{"compound": "amorphous In-Ga-Zn-O (In:Ga:Zn = 3:1:1)", "system": "O atom (bonded to 3 In and 1 Zn; 3.40 Å from the defect) at an O vacancy holding one H (charge -1; as H on metal; the missing O was bonded to 3 In and 1 Ga; nearest metals Ga at 1.6 Å, In at 1.8 Å, In at 2.3 Å, In at 2.7 Å and In at 3.4 Å)", "method": "HSE06 on r2SCAN geometries", "remark": "such values missed their lab check; a learned potential made the glass; metals trap two of the electrons, and in HSE06 such forms are almost never as stable as charge +1", "¹⁷O quadrupolar coupling constant C_Q [MHz]": -3.46}
{"compound": "InGaZnO4 (amorphous)", "system": "O atom (bonded to 2 In and 2 Zn; 1.89 Å from the defect) at an O vacancy (charge +2; the missing O was bonded to 1 In, 1 Ga and 2 Zn; nearest metals Zn at 1.9 Å, Ga at 2.0 Å, Zn at 2.4 Å, In at 2.5 Å and Ga at 3.2 Å)", "method": "r2SCAN", "remark": "such values missed their lab check; a learned potential made the glass", "¹⁷O quadrupolar coupling constant C_Q [MHz]": -2.72, "quadrupole asymmetry parameter η": 0.85}
{"compound": "amorphous In-Ga-Zn oxide (In:Ga:Zn = 10:1:1)", "system": "O atom (bonded to 3 In at 2.07 to 2.12 Å) (the lower in coupling of 2 such), defect-free, quenched sample 6", "method": "HSE06 on r2SCAN geometries", "remark": "such values missed their lab check; a learned potential made the glass; the sign means little, as η is near 1", "¹⁷O quadrupolar coupling constant C_Q [MHz]": -5.15}
{"compound": "amorphous In-Zn oxide (In:Zn = 2:1)", "system": "O atom (bonded to 2 In and 2 Zn; 3.92 Å from the defect) at two interstitial H from a split H2 (charge 0; as one H on metal and a hydroxyl; the metals nearest to either H are Zn at 1.8 Å, In at 2.0 Å, Zn at 2.5 Å, In at 2.6 Å and In at 2.6 Å)", "method": "LAK on r2SCAN geometries", "remark": "such values missed their lab check; a learned potential made the glass", "¹⁷O quadrupolar coupling constant C_Q [MHz]": -3.41}
{"compound": "In-Ga-O in the amorphous phase (In:Ga at. ratio 1:1)", "system": "O atom (bonded to 3 In and 1 Ga at 1.87 to 2.31 Å), quenched, defect-free, sample ID 7", "method": "r2SCAN", "remark": "such values missed their lab check; a learned potential made the glass", "¹⁷O quadrupolar coupling constant C_Q [MHz]": 2.02, "quadrupole asymmetry parameter η": 0.54}
{"compound": "amorphous In-Ga oxide (In:Ga = 2:1)", "system": "O atom (bonded to 4 In at 2.13 to 2.27 Å), defect-free, quenched sample 7", "method": "r2SCAN", "remark": "such values missed their lab check; a learned potential made the glass", "¹⁷O quadrupolar coupling constant C_Q [MHz]": -1.57, "quadrupole asymmetry parameter η": 0.83}
{"compound": "amorphous In-Ga-Zn oxide (In:Ga:Zn = 2:1:1)", "system": "O atom (bonded to 2 In and 1 Ga; 3.70 Å from the defect) at interstitial H (charge -1; as H on metal; nearest metals In at 1.8 Å, In at 1.9 Å, Zn at 2.7 Å, Zn at 3.0 Å and In at 3.2 Å)", "method": "r2SCAN", "remark": "such values missed their lab check; a learned potential made the glass; usually not the lowest form at this charge", "¹⁷O quadrupolar coupling constant C_Q [MHz]": 3.65, "quadrupole asymmetry parameter η": 0.60}
{"compound": "amorphous In-Ga-Zn-O (In:Ga:Zn = 1:4:1)", "system": "O atom (bonded to 1 In and 2 Ga; 3.16 Å from the defect) at an O vacancy (charge 0; the missing O was bonded to 1 Ga and 2 Zn; nearest metals Zn at 1.5 Å, Ga at 1.7 Å, Zn at 1.9 Å, Ga at 3.2 Å and In at 3.6 Å)", "method": "LAK on r2SCAN geometries", "remark": "such values missed their lab check; a learned potential made the glass; includes a lasting rearrangement of the glass", "¹⁷O quadrupolar coupling constant C_Q [MHz]": 5.66}
{"compound": "amorphous In-Ga-Zn-O (In:Ga:Zn = 3:1:2)", "system": "O atom (bonded to 3 In and 1 Zn; 1.93 Å from the defect) at interstitial H (charge -1; as a hydroxyl; nearest metals In at 2.5 Å, In at 2.6 Å, Zn at 2.6 Å, Zn at 2.7 Å and Zn at 2.7 Å)", "method": "HSE06 on r2SCAN geometries", "remark": "such values missed their lab check; a learned potential made the glass; metals trap two of the electrons, and in HSE06 such forms are almost never as stable as charge +1; includes a lasting rearrangement of the glass", "¹⁷O quadrupolar coupling constant C_Q [MHz]": -2.32}
{"compound": "amorphous In-Ga-Zn-O (In:Ga:Zn = 2:1:3)", "system": "O atom (bonded to 1 In and 3 Zn at 1.90 to 2.20 Å), quenched, defect-free, sample ID 3", "method": "r2SCAN", "remark": "such values missed their lab check; a learned potential made the glass", "¹⁷O quadrupolar coupling constant C_Q [MHz]": -1.94, "quadrupole asymmetry parameter η": 0.54}
{"compound": "Ga-Zn-O in the amorphous phase (Ga:Zn at. ratio 1:2)", "system": "O atom (bonded to 2 Ga and 1 Zn; 2.67 Å from the defect) at interstitial H (charge -1; as a hydroxyl; nearest metals Zn at 2.4 Å, Zn at 2.4 Å, Zn at 2.7 Å, Zn at 2.9 Å and Ga at 3.3 Å)", "method": "HSE06 on r2SCAN geometries", "remark": "such values missed their lab check; a learned potential made the glass; metals trap two of the electrons, and in HSE06 such forms are almost never as stable as charge +1; includes a lasting rearrangement of the glass", "¹⁷O quadrupolar coupling constant C_Q [MHz]": 5.84}
{"compound": "amorphous In-Zn oxide (In:Zn = 1:2)", "system": "O atom (bonded to 2 In and 2 Zn; 2.93 Å from the defect) at an O vacancy (charge 0; the missing O was bonded to 1 In and 3 Zn; nearest metals Zn at 1.7 Å, In at 2.4 Å, Zn at 2.4 Å, Zn at 2.7 Å and Zn at 3.0 Å)", "method": "HSE06 on r2SCAN geometries", "remark": "such values missed their lab check; a learned potential made the glass", "¹⁷O quadrupolar coupling constant C_Q [MHz]": -1.79}
{"compound": "amorphous In-Ga-Zn-O (In:Ga:Zn = 1:3:6)", "system": "O atom (bonded to 2 In and 2 Zn; 2.84 Å from the defect) at an O vacancy (charge 0; the missing O was bonded to 3 In and 1 Zn; nearest metals In at 2.0 Å, Zn at 2.4 Å, In at 2.5 Å, In at 2.5 Å and In at 3.0 Å)", "method": "HSE06 on r2SCAN geometries", "remark": "such values missed their lab check; a learned potential made the glass; it may ionize in a larger cell", "¹⁷O quadrupolar coupling constant C_Q [MHz]": 3.91}
{"compound": "In-Zn-O in the amorphous phase (In:Zn at. ratio 1:3)", "system": "O atom (bonded to 1 In and 3 Zn; 2.51 Å from the defect) at an O vacancy with one H 2.1 Å away (charge -1; as H on metal; the missing O was bonded to 2 In and 2 Zn; the metals nearest to the vacant site are Zn at 1.7 Å, In at 2.0 Å, Zn at 2.3 Å, In at 2.6 Å and Zn at 2.6 Å)", "method": "r2SCAN", "remark": "such values missed their lab check; a learned potential made the glass; it may ionize in a larger cell; metals trap two of the electrons, and in HSE06 such forms are almost never as stable as charge +1; the sign means little, as η is near 1", "¹⁷O quadrupolar coupling constant C_Q [MHz]": -2.79, "quadrupole asymmetry parameter η": 0.94}
{"compound": "amorphous In-Ga-Zn oxide (In:Ga:Zn = 2:3:1)", "system": "O atom (bonded to 2 In and 1 Ga at 1.84 to 2.18 Å), defect-free, quenched sample 8", "method": "HSE06 on r2SCAN geometries", "remark": "such values missed their lab check; a learned potential made the glass", "¹⁷O quadrupolar coupling constant C_Q [MHz]": 4.95}
{"compound": "amorphous In-Ga-Zn-O (In:Ga:Zn = 1:2:1)", "system": "O atom (bonded to 2 Ga and 1 Zn; 3.39 Å from the defect) at an O vacancy (charge +2; the missing O was bonded to 1 In, 1 Ga and 2 Zn; nearest metals Ga at 2.5 Å, In at 2.6 Å, Zn at 2.6 Å, Zn at 3.4 Å and Ga at 3.5 Å)", "method": "HSE06 on r2SCAN geometries", "remark": "such values missed their lab check; a learned potential made the glass", "¹⁷O quadrupolar coupling constant C_Q [MHz]": 6.12}
{"compound": "Ga-Zn-O in the amorphous phase (Ga:Zn at. ratio 5:1)", "system": "O atom (bonded to 2 Ga and 1 Zn at 1.84 to 1.96 Å), quenched, defect-free, sample ID 6", "method": "HSE06 on r2SCAN geometries", "remark": "such values missed their lab check; a learned potential made the glass", "¹⁷O quadrupolar coupling constant C_Q [MHz]": 3.91}
{"compound": "Ga-Zn-O in the amorphous phase (Ga:Zn at. ratio 1:1)", "system": "O atom (bonded to 1 Ga and 2 Zn; 3.76 Å from the defect) at interstitial H (charge +1; as a hydroxyl; nearest metals Ga at 2.4 Å, Zn at 2.5 Å, Ga at 2.6 Å, Zn at 3.1 Å and Zn at 3.1 Å)", "method": "LAK on r2SCAN geometries", "remark": "such values missed their lab check; a learned potential made the glass; includes a lasting rearrangement of the glass", "¹⁷O quadrupolar coupling constant C_Q [MHz]": 4.66}
{"compound": "In-Ga-O in the amorphous phase (In:Ga at. ratio 1:2)", "system": "O atom (bonded to 2 In and 2 Ga; 2.78 Å from the defect) at an O vacancy holding two H (charge +2; as one H on metal and a hydroxyl; the missing O was bonded to 3 Ga; nearest metals Ga at 2.0 Å, Ga at 2.1 Å, Ga at 2.3 Å, Ga at 2.8 Å and Ga at 3.1 Å)", "method": "HSE06 on r2SCAN geometries", "remark": "such values missed their lab check; a learned potential made the glass", "¹⁷O quadrupolar coupling constant C_Q [MHz]": 2.07}
{"compound": "In-Zn-O in the amorphous phase (In:Zn at. ratio 1:1)", "system": "O atom (bonded to 3 In; 3.16 Å from the defect) at interstitial H (charge -1; as a hydroxyl; nearest metals Zn at 2.5 Å, Zn at 2.5 Å, In at 2.6 Å, In at 2.9 Å and In at 3.1 Å)", "method": "LAK on r2SCAN geometries", "remark": "such values missed their lab check; a learned potential made the glass; it may ionize in a larger cell; metals trap two of the electrons, and in HSE06 such forms are almost never as stable as charge +1; includes a lasting rearrangement of the glass", "¹⁷O quadrupolar coupling constant C_Q [MHz]": 4.24}
{"compound": "amorphous In-Ga-Zn oxide (In:Ga:Zn = 1:3:2)", "system": "O atom (bonded to 1 In and 2 Ga at 1.83 to 2.14 Å), defect-free, quenched sample 8", "method": "HSE06 on r2SCAN geometries", "remark": "such values missed their lab check; a learned potential made the glass", "¹⁷O quadrupolar coupling constant C_Q [MHz]": 5.69}
{"compound": "amorphous In-Ga-Zn-O (In:Ga:Zn = 2:1:2)", "system": "O atom (bonded to 2 In and 2 Zn at 2.02 to 2.56 Å), quenched, defect-free, sample ID 6", "method": "HSE06 on r2SCAN geometries", "remark": "such values missed their lab check; a learned potential made the glass", "¹⁷O quadrupolar coupling constant C_Q [MHz]": 4.24}
{"compound": "In-Zn-O in the amorphous phase (In:Zn at. ratio 5:1)", "system": "O atom (bonded to 4 In; 3.60 Å from the defect) at an O vacancy (charge 0; the missing O was bonded to 3 In and 1 Zn; nearest metals In at 2.0 Å, In at 2.2 Å, In at 2.5 Å, Zn at 3.3 Å and In at 3.5 Å)", "method": "HSE06 on r2SCAN geometries", "remark": "such values missed their lab check; a learned potential made the glass; it may ionize in a larger cell", "¹⁷O quadrupolar coupling constant C_Q [MHz]": 1.94}
{"compound": "amorphous In-Ga-Zn-O (In:Ga:Zn = 4:1:1)", "system": "O atom (bonded to 3 In; 3.10 Å from the defect) at interstitial H (charge +1; as a hydroxyl; nearest metals Ga at 2.6 Å, In at 2.6 Å, In at 2.8 Å, In at 3.0 Å and In at 3.3 Å)", "method": "HSE06 on r2SCAN geometries", "remark": "such values missed their lab check; a learned potential made the glass; the structure isn't a minimum in HSE06; includes a lasting rearrangement of the glass", "¹⁷O quadrupolar coupling constant C_Q [MHz]": 4.35}